DFT results

PET-MAD-S 1.6 (machine-learned potential) predicts that K2Au2SeS [Pmc21] has an isotropic shear modulus μ (Hill approximation) of 4.83 GPa, a Hill-averaged Young's modulus of 12.84 GPa, a highest Γ-point phonon frequency of the simulation cell of 323.7 cm⁻¹, a mixing enthalpy with respect to Pnma KAuS and Pnma KAuSe of 1.037 meV per atom, a polycrystalline Poisson's ratio ν (Hill average) of 0.328 and a longitudinal wave velocity of the polycrystalline aggregate of 1.940 km s⁻¹.
HSE06 gives Ti₃GeN₄O₂ [P1, No. 1] an isotropic shear modulus μ (Hill approximation) of 36.31 GPa, a Hill-averaged Young's modulus of 97.56 GPa, a highest Γ-point phonon frequency of the simulation cell of 912.4 cm⁻¹, a mixing enthalpy with respect to Cmc21 Ge₂N₂O and Cmc21 Ti₂N₂O of 28.69 meV per atom, a polycrystalline Poisson's ratio ν (Hill average) of 0.343 and a longitudinal wave velocity of the polycrystalline aggregate of 6.890 km s⁻¹.
PET-OMAD-S (machine-learned potential) gives Al₂S₂Se [Imm2, No. 44] an isotropic shear modulus μ (Hill approximation) of 24.14 GPa, a Hill-averaged Young's modulus of 58.88 GPa, a polycrystalline Poisson's ratio ν (Hill average) of 0.220, a longitudinal wave velocity of the polycrystalline aggregate of 4.772 km s⁻¹, a polycrystalline transverse sound velocity of 2.860 km s⁻¹ and a Debye temperature from elastic constants of 335.3 K.
SevenNet-0 (machine-learned potential) gives Na₂SiTeO₆ [R3, No. 146] an isotropic shear modulus μ (Hill approximation) of 41.35 GPa, a Hill-averaged Young's modulus of 107.1 GPa, an elastic stiffness constant C11 of 224.9 GPa, an elastic stiffness constant C12 of 92.25 GPa, an elastic stiffness constant C13 of 29.74 GPa and an elastic stiffness constant C33 of 108.2 GPa.
PBEsol gives Ca₂Ga₄Se₇S [Pm, No. 6] an isotropic shear modulus μ (Hill approximation) of 22.71 GPa, a Hill-averaged Young's modulus of 56.85 GPa, a highest Γ-point phonon frequency of the simulation cell of 342.3 cm⁻¹, a mixing enthalpy with respect to Cccm CaGa₂S₄ and Cccm CaGa₂Se₄ of 1.939 meV per atom, a polycrystalline Poisson's ratio ν (Hill average) of 0.252 and a longitudinal wave velocity of the polycrystalline aggregate of 3.836 km s⁻¹.
PBEsol predicts that Ti₂N₂O [I4/mmm, No. 139] has an isotropic shear modulus μ (Hill approximation) of 44.91 GPa, a Hill-averaged Young's modulus of 124.4 GPa, an elastic stiffness constant C11 of 223.0 GPa, an elastic stiffness constant C12 of 184.8 GPa and an elastic stiffness constant C13 of 137.1 GPa.
MACE-MPA-0 (machine-learned potential) gives TiMnRhSn [F-43m, No. 216] an isotropic shear modulus μ (Hill approximation) of 50.57 GPa, a Hill-averaged Young's modulus of 134.7 GPa, an elastic stiffness constant C11 of 155.9 GPa, an elastic stiffness constant C12 of 122.0 GPa, an elastic stiffness constant C44 of 100.7 GPa and a polycrystalline Poisson's ratio ν (Hill average) of 0.332.
MACE-MPA-0 (machine-learned potential) predicts that Mg2CuInSe4 [Cm] has an isotropic shear modulus μ (Hill approximation) of 16.64 GPa, a Hill-averaged Young's modulus of 44.55 GPa, a polycrystalline Poisson's ratio ν (Hill average) of 0.339, a longitudinal wave velocity of the polycrystalline aggregate of 3.986 km s⁻¹, a polycrystalline transverse sound velocity of 1.968 km s⁻¹ and a Debye temperature from elastic constants of 221.4 K.
PET-OMAD-S (machine-learned potential) predicts that AlGeS₂ [R-3m, No. 166] has an isotropic shear modulus μ (Hill approximation) of 53.91 GPa, a Hill-averaged Young's modulus of 128.9 GPa, an elastic stiffness constant C11 of 128.7 GPa, an elastic stiffness constant C12 of 34.06 GPa, an elastic stiffness constant C13 of 24.27 GPa and an elastic stiffness constant C33 of 227.9 GPa.
PET-MAD-S 1.6 (machine-learned potential) predicts that BaSrLa2Pt8 [Immm] has an isotropic shear modulus μ (Hill approximation) of 24.99 GPa, a Hill-averaged Young's modulus of 68.97 GPa, a polycrystalline Poisson's ratio ν (Hill average) of 0.380, a longitudinal wave velocity of the polycrystalline aggregate of 3.299 km s⁻¹, a polycrystalline transverse sound velocity of 1.453 km s⁻¹ and a Debye temperature from elastic constants of 169.0 K.
PET-OMat-S (machine-learned potential) gives ZnYSn₂ [I4/mmm, No. 139] an isotropic shear modulus μ (Hill approximation) of 36.27 GPa, a Hill-averaged Young's modulus of 90.49 GPa, an elastic stiffness constant C11 of 104.1 GPa, an elastic stiffness constant C12 of 60.55 GPa, an elastic stiffness constant C13 of 23.94 GPa and an elastic stiffness constant C33 of 115.0 GPa.
PET-MAD-S 1.6 (machine-learned potential) predicts that KGaSi [P63/mmc] has an isotropic shear modulus μ (Hill approximation) of 28.59 GPa, a Hill-averaged Young's modulus of 67.92 GPa, an elastic stiffness constant C11 of 115.7 GPa, an elastic stiffness constant C12 of 28.23 GPa, an elastic stiffness constant C13 of 7.21 GPa and an elastic stiffness constant C33 of 47.64 GPa.
PET-MAD-S 1.6 (machine-learned potential) gives Ta₂W₂Nb [C2/m, No. 12] an isotropic shear modulus μ (Hill approximation) of 62.42 GPa, a Hill-averaged Young's modulus of 166.2 GPa, a polycrystalline Poisson's ratio ν (Hill average) of 0.331, a longitudinal wave velocity of the polycrystalline aggregate of 3.939 km s⁻¹, a polycrystalline transverse sound velocity of 1.979 km s⁻¹ and a Debye temperature from elastic constants of 256.3 K.
PBEsol gives K₂Li₂PtO₄ [C2/m, No. 12] an isotropic shear modulus μ (Hill approximation) of 40.24 GPa, a Hill-averaged Young's modulus of 102.9 GPa, a polycrystalline Poisson's ratio ν (Hill average) of 0.279, a longitudinal wave velocity of the polycrystalline aggregate of 4.919 km s⁻¹ and a polycrystalline transverse sound velocity of 2.723 km s⁻¹.
PET-OMat-S (machine-learned potential) gives LaGe₂TaO₈ [I-4m2, No. 119] an isotropic shear modulus μ (Hill approximation) of 61.74 GPa, a Hill-averaged Young's modulus of 165.1 GPa, an elastic stiffness constant C11 of 293.2 GPa, an elastic stiffness constant C12 of 61.27 GPa, an elastic stiffness constant C13 of 114.7 GPa and an elastic stiffness constant C33 of 384.6 GPa.
PBEsol predicts that Hf3GeO8 [P-43m] has an isotropic shear modulus μ (Hill approximation) of 99.75 GPa, a Hill-averaged Young's modulus of 263.9 GPa, an elastic stiffness constant C11 of 421.1 GPa, an elastic stiffness constant C12 of 162.2 GPa and an elastic stiffness constant C44 of 83.70 GPa.